## GdIn3O6 in R3
r²SCAN results
remark: the magnetic order is undecided
net magnetic moment: 0.7 μB/atom